First-principles data

Task: estimate the r2SCAN on HSE06 geometries result for the F–F complex (F_N–F_N) in gallium(III) nitride (charge +1, spin 1/2, about C1 symmetry, nucleus: Ga with 4 N at 1.94 to 1.95 Å, 3.2 Å from the atom with the most spin) (remark: this charge is never the stable one).
Answer: nuclear quadrupole coupling constant (NQCC) of gallium-69 3.69 MHz and atomic spin population (Voronoi partitioning) 0.011 electrons